Task: estimate the rev-vdW-DF2 result for an ordered monolayer of the alkyne C8H6 (R-C≡CH → RCC* + ½ H2, R = phenyl) on bare TiN(100) (3.74 molecules per nm², 1 per cell).
Answer: average number of bonds to the surface 1 per molecule and C_ads–Ti_surf bond distance 2.09 Å

Q: What does rev-vdW-DF2 give for an ordered monolayer of the phosphonic acid C7H9O3P (R-PO(OH)2 → RPO3H* + ½ H2, R = benzyl) on bare Rh(111) (3.22 molecules per nm², 1 per cell)?
A: The average number of bonds to the surface is 2 per molecule and the average O(molecule)–Rh(surface) bond distance is 2.12 Å.

Task: estimate the rev-vdW-DF2 result for an ordered monolayer of the carboxylic acid C7HF5O2 (R-COOH → RCOO* + ½ H2, R = pentafluorophenyl) on clean cobalt (0001) surface (3.17 molecules per nm², 2 per cell).
Answer: average number of bonds to the surface 2 per molecule and average O(molecule)–Co(surface) bond distance 1.96 Å

Q: What does rev-vdW-DF2 give for an ordered monolayer of the phosphonic acid C2H7O3P (R-PO(OH)2 → RPO3H* + H*, R = ethyl, H* on a surface anion) on clean rutile SnO2(110) slab (4.66 molecules per nm², 2 per cell) (remark: sensitive to the slab's thickness; not every molecule is bonded to the surface)?
A: The average number of bonds to the surface is 1 per molecule and the average O(molecule)–Sn(surface) bond distance is 2.11 Å.